Formula; Space group; System; Theory; Remark; Surface energy [J/m²]
ferroelectric LiNbO3; R3c; (11-20) surface, 5.1 Å film; GGA-PBE; doubtful: it includes the strain energy of another functional's geometry; 0.70